W in place of one Si atom 2.5 Å below the Si-terminated tetragonal MoSi2(112) surface was studied in RPBE on rescaled rev-vdW-DF2 geometries (remark: the same calculation in rev-vdW-DF2 missed its lab check on pure metals), where its substitution energy of W for Si relative to bulk W and bulk Si equals 2.06 eV and its energy change on moving the impurity to this site from an equivalent site 4.4 Å below the surface equals -0.37 eV.
Within optB88-vdW//PBE0-D3(BJ), the gas-phase reaction HiPr-amd → CH3CH(CH3)NC(CH3)NC(CH3)CH3 + H2 (HiPr-amd: N,N'-diisopropylacetamidine) (remark: not checked against measurements) is found to have an enthalpy of reaction at 298 K of 80.3 kJ/mol.
Within r²SCAN, an O atom (neighbours Zn at 2.01 Å (which has 4 O), Zn at 2.07 Å (4 O), In at 2.10 Å (4 O), In at 2.11 Å (5 O); 3.06 Å from the defect) at an O vacancy (charge +1; the missing O was bonded to 1 In and 3 Zn; nearest metals Zn at 1.9 Å, In at 1.9 Å, Zn at 2.3 Å, Zn at 2.5 Å and Zn at 3.5 Å) in amorphous indium gallium zinc oxide with an atomic ratio of In:Ga:Zn = 1:1:2 (remark: a learned potential made the glass; this form is never the stable one in HSE06) is found to have an atomic s spin population ρ_s in the PAW sphere of 0.006 electrons and a p spin population ρ_p inside the atom's PAW sphere of 0.072 electrons.
Within r²SCAN with spin–orbit coupling + Boltzmann transport with a constant mean free path, LiPdGa2 (Fm-3m, no. 225) (r2SCAN-relaxed structure) (remark: not checked against measurements) is found to have a transverse ordinary magnetoresistance Δρ/ρ_0 (three-axis mean, B × mean free path = 100 T·nm) of 0.65 %, a transverse ordinary magnetoresistance Δρ/ρ_0 (three-axis mean, B × mean free path = 1000 T·nm) of 19 %, a three-axis-averaged longitudinal orbital magnetoresistance at Bλ = 100 T·nm of 0.53 % and a three-axis-averaged longitudinal orbital magnetoresistance at Bλ = 1000 T·nm of 18 %.
Within r²SCAN, C on an interstitial site at the Shockley partial with a 90° angle between Burgers vector and dislocation line in Si (Fd-3m, no. 227) (Burgers vector 1/6⟨112⟩, line along ⟨110⟩, glide plane (111), core structure: glide set, with the single-period reconstruction, one defect per 15.4 Å of line) is found to have a shortest interatomic distance to C at the core in charge state 0 of 1.82 Å, a Löwdin charge on C at the dislocation core in charge state 0 of -0.78 e, a Hirshfeld moment on the C atom at the dislocation core (q = 0) of 0.39 μB, a core-centre distance of the minimum-energy site, charge 0 of 0.6 Å and a ΔV/V (Voronoi) of its most favorable site in the clean core (q = 0) of -0.3 %.
Within r²SCAN+rVV10, W(CO)6 adsorption on the bare alpha-quartz SiO2(0001) slab capped by siloxane bridges (0.70 intact molecules per nm²) is found to have a total Bader charge summed over the adsorbate atoms, net of nuclear charge of 0.00 e and a vacuum energy level shift on adsorption of -0.06 eV.
Within transition-state theory on optB88-vdW//r²SCAN+rVV10, the reaction HfCl4 → HfCl3* + Cl* at a full inhibitor layer of acetic acid (bound by AcOH + OH* → C2H3O2* + H2O; 5.7 per nm²), less one molecule per cell, on model of the native oxide film on cobalt, wurtzite CoO(0001) with bridging OH at a surface density of 5.7 nm⁻² (surface cell area 1.40 nm², p = 10 Pa) (remark: not checked against measurements; from a constrained structure, not a true saddle; this method nearly closes the oxide's gap; with estimated vibrations) is found to have a log10[k(250 °C)/s⁻¹] for the adsorbed precursor state reacting of 8.4.
Within collision-limit rate theory on CCSD(T)//ωB97X-D3(BJ), the exchange reaction TiI4(g) + AlH3(g) → TiHI3(g) + AlH2I(g) (remark: not checked against measurements; no saddle was found, and the real rate may be far lower; a second search found a slower path, over a saddle) is found to have a log10 of an upper limit on the rate constant (cm³ molecule⁻¹ s⁻¹) at 100 °C in the high-pressure limit of -11.4, a log10 of an upper limit on the rate constant (cm³ molecule⁻¹ s⁻¹) at 200 °C in the high-pressure limit of -10.5, a log10 of an upper limit on the rate constant (cm³ molecule⁻¹ s⁻¹) at 300 °C in the high-pressure limit of -9.9 and a log10 of an upper limit on the rate constant (cm³ molecule⁻¹ s⁻¹) at 400 °C in the high-pressure limit of -9.6.
Within ωB97X-D3(BJ), gaseous BMe2(NCO) (name: (isocyanato)dimethylborane) is found to have a ZPE of 2.488 eV.
Within r²SCAN+rVV10//rev-vdW-DF2, MoO2I(a) → MoOI(a) + O(a) on the Mo(321) facet (remark: this method puts whole depositions too far uphill) is found to have a surface reaction energy ΔE, each adsorbate in its own cell of -0.87 eV.
Within optB88-vdW//rev-vdW-DF2, Al(acac) adsorbed on Ru(0001) (acac: acetylacetonate) (remark: the same calculation in rev-vdW-DF2 missed its lab check) is found to have a formation energy w.r.t. Al(s) + CH4(g) + H2O(g) + H2(g) of 1.65 eV.
Within HSE06 on r²SCAN geometries, an O atom (bonded to 2 In, 1 Ga and 1 Zn; 3.21 Å from the defect) at an O vacancy (charge +2; the missing O was bonded to 2 In, 1 Ga and 1 Zn; nearest metals In at 2.0 Å, Zn at 2.3 Å, Ga at 2.3 Å, In at 2.7 Å and In at 3.4 Å) in amorphous In-Ga-Zn oxide (In:Ga:Zn = 4:2:3) (remark: such values missed their lab check; a learned potential made the glass; the structure isn't a minimum in HSE06) is found to have an oxygen-17 quadrupolar coupling C_Q of 3.40 MHz.
Within scalar-relativistic ωB97M-V, a free pair of neutral bromine and lanthanum atoms (zero of energy at infinitely separated atoms, lowest electronic state obtained) (remark: not checked against measurements) is found to have an interaction potential at an internuclear distance of 0.7 Å of 946.3 eV, an interaction potential at an internuclear distance of 0.8 Å of 570.4 eV, an interaction potential at an internuclear distance of 0.9 Å of 361.4 eV, an interaction potential at an internuclear distance of 1 Å of 239.8 eV, an interaction potential at an internuclear distance of 1.1 Å of 163.5 eV and an interaction potential at an internuclear distance of 1.2 Å of 112.8 eV.
wurtzite-type GaN with indium substituted on 33.3% of the cation sites ((0001) epitaxial film, biaxial strain of +3%, alloy modelled by one Ga32In16N48 SQS, spatially uniform P reversal passing through hexagonal BN-like layers) was studied in r²SCAN+rVV10, where its volume per cation site (TS) equals 24.62 Å^3, its c/a ratio at the transition state equals 1.454 and its computed bandgap (at the transition state) equals 1.27 eV.
the gas-phase dissociative ionization e⁻ + Zr(NMe2)(OH)3 → Zr(OH)3 + NMe2⁺ + 2 e⁻ was studied in r²SCAN-D4//ωB97X-D3(BJ) (remark: not checked against measurements; a ground state's spin is unsure; the ion is taken intact, though it has a lower isomer), where its 0 K thermochemical threshold energy equals 12.07 eV.
Within DD-PBE0, the Cl dopant at the O site of amorphous Ga-Zn-O with cation ratio Ga:Zn = 1:5 (avg. over sites) (remark: a learned potential made the glass; not checked against measurements) is found to have an incorporation energy of ½Cl2 into the O vacancy (initial charge 0, final charge +1, Fermi energy at the CBM, negative if exothermic) of -1.12 eV and an incorporation energy of ½Cl2 into the O vacancy (initial charge +2, final charge +1, Fermi energy at the CBM, negative if exothermic) of -2.98 eV.
N on O's site next to a vacancy of O in InGaZnO4 (P2/m) (Ga and Zn ordered in rows, charge 0, spin 1/2, on the O site with 2 Ga and 2 Zn at a mean 1.99 Å and the O site with 2 Ga and 2 Zn at a mean 2.03 Å, about C1 symmetry, nucleus: O with 2 Ga at 1.88 to 2.07 Å and 2 Zn at 2.02 to 2.04 Å, 2.07 Å from the atom with the most spin) was studied in DD-PBE0 on HSE06 geometries (remark: this charge is never the stable one), where its Fermi contact hyperfine coupling a_iso of ¹⁷O equals -61.2 MHz, its ¹⁷O axial hyperfine parameter b with A∥ = a + 2b equals -9.28 MHz, its quadrupolar coupling constant χ of oxygen-17 equals 1.87 MHz and its local spin population from Voronoi analysis equals 0.065 electrons.
Within PBE0-D3(BJ)/SMD//B3LYP-D4, the aqueous SiH2(OH)-SnH3 + HF2⁻ reaction (Si–Sn cleavage, SiGeSn cluster model) (microsolvated by 3 additional H2O, c(etchant) = 1 mol/L, direct path without an adduct) (remark: this method missed its lab check) is found to have a complexation free energy at 25 °C (reactant complex minus separated reactants) of 16.2 kJ/mol, a Gibbs energy of the first transition state relative to the separated reactants (Si-F forms, Si-Sn breaks and 2 H transfers, 25 °C) of 56.7 kJ/mol, a Gibbs energy of the first intermediate relative to the separated reactants (with the bond broken and a new group on the center, 25 °C) of -7.2 kJ/mol, a Gibbs free energy ΔG at 25 °C of the second transition state, in which the Si–F bond forms and hydrogen is transferred, referenced to infinitely separated reactants of 12.6 kJ/mol, a Gibbs energy of the 2nd intermediate with respect to the infinitely separated reactants at 25 °C (bond ruptured, new group attached to the centre) of -1.6 kJ/mol and a free energy of the third intermediate, with the bond cleaved and a new group attached to the centre, with respect to the isolated reactants at 25 °C of -10.3 kJ/mol.
Within PBE0-D3(BJ)//ωB97X-D3(BJ), the gas-phase dissociation Sn(GeH3)Cl3 → Sn(GeH3)Cl2 + Cl (remark: not checked against measurements) is found to have a 0 K bond dissociation energy of 3.62 eV.
the gas-phase dissociative electron attachment e⁻ + GeMe3(OSiMe3) → GeMe3 + OSiMe3⁻ was studied in B2GP-PLYP-D3(BJ)//ωB97X-D3(BJ) (remark: not checked against measurements), where its 0 K thermochemical threshold energy equals 1.95 eV.
Within B3LYP-D4/C-PCM, the second transition state in the aqueous cleavage of the Si-C bond of SiF3-CH3 (a cluster model of a low-k organosilicate) by HF (4 further explicit waters, etchant at 1 mol/L, associative path; at this point: Si-O forms, Si-C breaks and 2 H transfers) is found to have a r(Si–C_leaving) of 2.043 Å, an abs(ν_imag) of 1023 1/cm, a Si-O distance (forming bond) of 3.036 Å and an angle θ between the incipient bond and the bond to the leaving group (LG) of 59 deg.
Within PBEsol ΔSCF on r²SCAN+rVV10 geometries, an O atom (bonded to C; one of 2 alike) of intact adsorbed CoCp(CO)2 on bare Rh(111) (coverage 1.01 per nm²) (remark: not checked against measurements; at best metastable, as a reacted form is lower) is found to have a core-level O 1s binding-energy shift (relative to O bonded to C in gaseous CoCp(CO)2, after adding the adsorbate-free surface's work function) of -2.62 eV.
gaseous ReOCl (name: chlorooxorhenium) was studied in B2GP-PLYP-D3(BJ)//ωB97X-D3(BJ), where its quintet-state electronic energy with respect to the triplet state equals 0.46 eV.
a free pair of neutral fluorine and gold atoms (Φ = V/V_C, with V_C the bare-nucleus Coulomb repulsion, lowest electronic state found) was studied in scalar-relativistic r²SCAN (remark: not checked against measurements), where its screening function at an interatomic distance of 0.25 Å equals 0.167, its screening function at an interatomic distance of 0.3 Å equals 0.129, its screening function at an interatomic distance of 0.35 Å equals 0.101, its screening function at an interatomic distance of 0.4 Å equals 0.0802, its screening function at an interatomic distance of 0.45 Å equals 0.0647 and its screening function at an interatomic distance of 0.5 Å equals 0.0524.
monoclinic (P21/c) HfO2 with Y on 6.25% of the cation sites and compensating vacancies on 1.56% of the O sites, with the dopants filling adjacent cation planes in turn, normal to the polar phase's b axis (stress-free, Hf30Y2O63 cell) was studied in HSE06 on r²SCAN+rVV10 geometries (remark: not checked against measurements), where its E_HOMO − E_HOMO(polar Pca2_1 phase), anion-aligned equals 0.02 eV and its conduction band edge relative to that of the polar Pca21 phase, with levels aligned at the anions equals 0.17 eV.
A freestanding (100) thin film (t = 0.69 nm) of ZrN (Fm-3m, no. 225) (3-layer slab at 300 K, current in the [001] direction) was studied in PBEsol + non-self-consistent spin-orbit coupling on rescaled r²SCAN geometries (remark: not checked against measurements), where its ballistic conductance per unit width at E − E_F = -0.2 eV equals 7.36 G₀/nm, its ballistic conductance per unit width at E − E_F = -0.1 eV equals 7.76 G₀/nm, its ballistic conductance per unit width at E − E_F = +0.1 eV equals 7.93 G₀/nm and its ballistic conductance per unit width at E − E_F = +0.2 eV equals 8.04 G₀/nm.
The reaction H(surface) + HI(g) → I(surface) + H2(g) on Si0.5Ge0.5(100)-(2×1) with one H on each dimer atom, after exchanging 3.3 H per nm² for I (surface area of 1.23 nm² per cell) was studied in RPBE//r²SCAN+rVV10 (remark: r2SCAN+rVV10 missed its lab check on metals; one random arrangement of the alloy), where its mean reaction energy between zero coverage and this coverage equals -0.73 eV and its mean energy of reaction for raising the coverage from 1.6 per nm² to this value equals -0.69 eV.
The reaction O-[C6H11]* + HfCp(NMe2)3 → O-Hf(C5H5)(NMe2)2* + [C6H11]NMe2 (HfCp(NMe2)3 = (cyclopentadienyl)tris(dimethylamido)hafnium) at a full inhibitor layer of 3-hexyne (bound by hexyne + H* → C6H11*; 2.5 per nm²), less one molecule per cell, on amorphous HfO2 with 6.7 OH per nm² (1.19 nm² cell, gas at 10 Pa) was studied in transition-state theory on ωB97M-V//r²SCAN+rVV10 (remark: not checked against measurements; an unconfirmed saddle; one patch of a glass that a learned potential made; with estimated vibrations), where its log10[k(250 °C)/s⁻¹] for the adsorbed precursor state reacting equals -2.7.
Within PBEsol with spin–orbit coupling + Landauer transport, the Σ51 (772)[1-10] symmetric tilt grain boundary in bcc W (remark: the same calculation in r2SCAN missed its lab check) is found to have a specific resistance of 1.82 fΩ m², a 1 − T̄ (T̄ = mean electron transmission probability) of 58.2 % and a Landauer conductance divided by cross-sectional area of 0.3204 ×10¹⁵ S/m².
gaseous Zr(OtBu)2 (name: bis(tert-butoxo)zirconium) was studied in ωB97M-V//ωB97X-D3(BJ) (remark: spin-contaminated), where its E(triplet) − E(singlet) equals 0.15 eV.
a free pair of neutral sulfur and lanthanum atoms (lowest-energy state found, zero impact parameter, as a function of c.m. collision energy) was studied in scalar-relativistic MP2 (remark: not checked against measurements), where its distance of closest approach at 1000 eV equals 0.583 Å.
Within ωB97M-V//ωB97X-D3(BJ), the gas-phase ion-pair formation e⁻ + Me2S2 → CH3SS⁻ + CH3⁺ + e⁻ (parent molecule: dimethyl disulfide) (remark: not checked against measurements) is found to have a 0 K thermochemical threshold energy of 10.54 eV.